1. pristine Cu(111), surface Cu atom (bonded to 9 Cu, and to Cl of the adsorbate; level with the adsorbate-free surface's top heavy atom; one of 9 alike) beside reacted AsCl3 (split into As (on Cu) and 3 × Cl (on Cu)), coverage 1.14 per nm²: r2SCAN ΔSCF on r2SCAN+rVV10 geometries (remark: its lab check passed, but had no case like this; other products may be lower) Cu 2p3/2 core-level binding energy relative to EF (calibrated against one experimental peak) 932.59 eV, ΔBE(Cu 2p3/2) vs. the substrate peak -0.21 eV, Cu 2p3/2 core-level shift excluding final-state screening, relative to the same line of the substrate -0.35 eV, final-state contribution to the Cu 2p3/2 core-level shift relative to the substrate peak 0.14 eV